DFT results

| Compound | System | Method | Remark | Result |
|---|---|---|---|---|
| CH3CHO* → CH3CO* + H* on Mo(110) | - | r2SCAN+rVV10//rev-vdW-DF2 | the same calculation in rev-vdW-DF2 missed its lab check | Ea from the adsorbed reactant 0.31 eV; ETS relative to the gas-phase reactant -2.09 eV |
| the reaction Ru(dmbd)(CO)3* → Ru(CO)3* + dmbd* on Ru(0001) precovered with 7.5 NH per nm² | 1.59 nm² cell, dmbd: 2,3-dimethylbutadiene | optB88-vdW//rev-vdW-DF2 | the same calculation in rev-vdW-DF2 missed its lab check on clean surfaces' barriers; a lower path may have been missed; only an estimate, as no saddle converged | Ea from the adsorbed reactant 1.09 eV; ETS relative to the gas-phase reactant -1.66 eV |
| the reaction tmeda* → CH3N(CH3)CH2CHN(CH3)CH3* + H* on Si-terminated CoSi2(111) | tmeda: tetramethylethylenediamine | rev-vdW-DF2 | this method missed its lab check | Ea from the adsorbed reactant 1.13 eV; ETS relative to the gas-phase reactant -0.51 eV |
| reaction Mo(N(CH3)2)3(NH2)* → Mo(N(CH3)2)3* + NH2* on Mo/N-terminated β-Mo2N(001) | - | r2SCAN+rVV10//rev-vdW-DF2 | the same calculation in rev-vdW-DF2 missed its lab check | Ea from the adsorbed reactant 0.55 eV |
| Al(CH3CH(CH2)CH3)I* → AlI* + CH3CH(CH2)CH3* on the Al-terminated Al3Ti(110) surface | - | optB88-vdW//rev-vdW-DF2 | the same calculation in rev-vdW-DF2 missed its lab check | Ea from the adsorbed reactant 0.49 eV |
| (CH3)2NNH2* → CH3N(CH2)NH2* + H* on Ir(111) | - | rev-vdW-DF2 | this method missed its lab check | Ea from the adsorbed reactant 0.74 eV; ETS relative to the gas-phase reactant -1.11 eV |
| scission of surface-bound Al(CH2CHCH2)(C2H5)2 into surface-bound Al(C2H5)2 and CH2CHCH2 on the Al/Ni termination of NiAl(110) | - | r2SCAN+rVV10//rev-vdW-DF2 | the same calculation in rev-vdW-DF2 missed its lab check | Ea from the adsorbed reactant 0.17 eV; ETS relative to the gas-phase reactant -1.55 eV |
| HCO* → CH* + O* on Rh(211) | - | RPBE//rev-vdW-DF2 | - | Ea from the adsorbed reactant 0.70 eV |
| the reaction Ru(acac)2* → Ru(acac)* + acac* on Ru/Si-terminated CsCl-type RuSi(110) | acac: acetylacetonate | RPBE//rev-vdW-DF2 | the surface itself rearranges; DFT didn't follow the whole path | Ea from the adsorbed reactant 0.86 eV |
| fragmentation of surface-bound Ta(cyclo[CCHCHCHCH])(CO)4 into Ta(CO)4 and cyclo[CCHCHCHCH] adsorbates on aluminum-terminated Al3Ta(110) | - | optB88-vdW//rev-vdW-DF2 | the same calculation in rev-vdW-DF2 missed its lab check | Ea from the adsorbed reactant 0.31 eV |
| the reaction HN(CH3)2* → N(CH3)2* + H* on Si-terminated tetragonal MoSi2(112) | - | optB88-vdW//rev-vdW-DF2 | the same calculation in rev-vdW-DF2 missed its lab check | Ea from the adsorbed reactant 0.99 eV; ETS relative to the gas-phase reactant -0.43 eV |
| reaction Co(iPr-dad)* → Co* + iPr-dad* on Al/Co-terminated CoAl(110) | iPr-dad: 1,4-diisopropyl-1,4-diazabutadiene | r2SCAN+rVV10//rev-vdW-DF2 | the same calculation in rev-vdW-DF2 missed its lab check; the energy of spin polarization is rev-vdW-DF2's; the program warned about an electronic state; may be too high, as its change with spin is borrowed; DFT didn't follow the whole path; the slab's lower magnetic state isn't used | Ea from the adsorbed reactant 1.21 eV |